First-principles data

Formula & Space group & System & Functional & Remark & e-ph resistivity at 300 K (I ∥ ab) [uOhm cm] & Phonon-limited electrical resistivity ρ$_c$ at 300 K [uOhm cm] & Electron-phonon mass enhancement parameter λ & Electronic MFP λ$_e$ (T = 300 K) [nm] \\
\hline
Co1 Ni1 P4 W2 & P-3m1 & - & DFT (r2SCAN) & - & 32.83 & 36.04 & 0.364 & 6.639 \\
Au2 Ba1 Ga1 Ge1 & I-4m2 & - & DFT (r2SCAN) & - & 20.75 & 69.51 & 0.607 & 6.113 \\
La2Zn2I & P-6m2 & - & DFT (r2SCAN) & - & 167.3 & 118.3 & 1.069 & 1.598 \\
B2 C1 Pt2 Y1 & I4/mmm & - & DFT (r2SCAN) & - & 49.14 & 47.25 & 1.426 & 3.305 \\
Al2 Ni4 Y1 Zr1 & P-6m2 & - & DFT (r2SCAN) & - & 20.50 & 51.63 & 0.384 & 5.016 \\
B2 In1 Mo4 P1 & P-6m2 & - & DFT (r2SCAN) & - & 23.01 & 100.0 & 0.621 & 4.444 \\
Au1 N1 Ni1 Sr2 & P4/mmm & - & DFT (r2SCAN) & - & 30.47 & 8.067 & 0.206 & 12.21 \\
Nb3C2 & R-3c & - & DFT (r2SCAN) & - & 80.49 & 33.10 & 0.847 & 2.555 \\
NbTiAl10 & P312 & - & DFT (PBEsol) & - & 65.18 & 64.25 & 0.667 & 2.761 \\
Cu4 Si2 Zr3 & P-62m & in the Zr$_3$Cu$_4$Ge$_2$ lattice & DFT (PBEsol) & doubtful & 92.90 & 77.84 & 0.388 & 4.355 \\
Al1 Ga3 N3 P1 & P3m1 & - & DFT (r2SCAN) & doubtful & 32.38 & 38.02 & 0.149 & 47.34 \\
Ag2 Cu1 & I4/mmm & - & DFT (PBEsol) & - & 2.339 & 2.241 & 0.150 & 36.98 \\
Pd5InP & P4/mmm & on the lattice of Ni5InP & DFT (PBEsol) & - & 7.832 & 4.406 & 0.088 & 45.88 \\
ordered Ti$_{0.8}$Zr$_{0.2}$ & I4/m & - & DFT (r2SCAN) & - & 71.51 & 102.9 & 0.662 & 1.967 \\
Au1 Ba1 Ge3 & I4mm & in the BaIrGe$_3$ lattice & DFT (PBEsol) & - & 9.763 & 54.13 & 0.294 & 14.62 \\
Hf2 Sb3 Sn1 & P-4m2 & - & DFT (r2SCAN) & - & 27.32 & 111.1 & 0.445 & 7.271 \\